Computed values

crystal, space group, theory, result
orthorhombic Zr₂BC, No. 38, r²SCAN, density of states within about 0.2 eV of the Fermi level 0.381 states/eV per atom; mean Fermi velocity 4.584 10⁵ m/s
rhombohedral NaLi₂AsBr₆, No. 148, PET-OMat-S (machine-learned potential), volume 28.2 Å³/atom
monoclinic Be₂SnGeP₂As₂, No. 5, LDA, computed band gap 0.65 eV
orthorhombic Mg-In-Hf-Ir compound Mg₂InHf₃Ir₆, No. 71, r²SCAN, density of states within about 0.4 eV of the Fermi level 0.244 states/eV per atom
cubic gadolinium scandium nitride (Gd₃ScN), No. 221, GGA-PBEsol, formation energy -0.61 eV/atom
tetragonal La-Co-Zn-Ga compound LaCoZnGa₂, No. 119, MACE-MPA-0 (machine-learned potential), formation energy -0.40 eV/atom
orthorhombic vanadium titanium carbide (VTi₃C₄), No. 65, PET-OMat-S (machine-learned potential), shear modulus (Hill average) 180.1 GPa; Young's modulus (Hill average) 437.6 GPa; Poisson's ratio (Hill average) 0.215; longitudinal speed of sound in a polycrystal 9.857 km/s; transverse speed of sound in a polycrystal 5.939 km/s; elastic Debye temperature 911.8 K
trigonal thallium cadmium rhodium iodide (TlCdRhI₆), No. 149, HSE, volume 40.3 Å³/atom